Simulation summary

Formula & Space group & Case & Functional & Result & measured \\
\hline
NiPt₃GeSi₃ & Pm, No. 6 & under 5 GPa & PET-OMat-S (machine-learned potential) & cell volume per atom 14.5 Å³/atom & - \\
ordered SnS₀.₅Se₀.₅ & P4/mmm, No. 123 & fixed Cd₂SSe cell & PBEsol & lowest zone-center optical phonon frequency (negative if imaginary) 42.41 cm-1 & - \\
L10 iron palladium & - & spin-paired calculation & PBE & DOS within ~0.4 eV of EF 2.161 states/eV per atom & - \\
MoHfN₂ & P3m1, No. 156 & (0001) biaxial strain, ε = -1.6% & PBEsol & strain along the (0001) plane normal 0.856 % & - \\
CuSbTeSe & R3m, No. 160 & - & r²SCAN & cell volume per atom 26.6 Å³/atom & - \\
rock-salt rubidium chloride & - & - & PBEsol+D3(BJ) & calculated band gap 5.07 eV & band gap = 8.3 eV \\
Mg2CdZnO4 & P3m1 & - & LDA & cell volume per atom 12.5 Å³/atom & - \\
sodium iron arsenide (NaFeAs) & P4/nmm, No. 129 & (001) biaxial strain, ε = -1% & PBE & unit-cell edge length a 3.915 Å; cell length c 7.048 Å; crystallographic density Dx 4.727 g/cm^3; nearest-neighbor distance averaged over all atoms 2.584 Å; minimum distance from Na to its nearest neighbors 2.979 Å; distance from sodium to the furthest atom in its first coordination sphere 3.218 Å & unstrained NaFeAs (anti-PbFCl structure, P4/nmm): a = 3.949, c = 7.04 Å (Na-deficient) \\
ZrHfAl₄C₅ & R3m, No. 160 & - & PBEsol & DOS within ~0.4 eV of EF 0.167 states/eV per atom & - \\
L12 Al₃Lu & Pm3̄m, No. 221 & - & PBEsol & bulk modulus B0 86 GPa & - \\
CaTiO2S & P3m1 & - & PBE & crystallographic density Dx 3.547 g/cm^3; nearest-neighbor distance averaged over all atoms 2.135 Å; unit-cell edge length a 3.594 Å; cell length c 6.362 Å; average distance from the S site to its 9 nearest neighbors 2.785 Å & - \\
InCsO₂ & P6₃/mmc, No. 194 & under 4 GPa & r²SCAN & hole conductivity effective mass (directional harmonic mean) 1.030 mₑ & - \\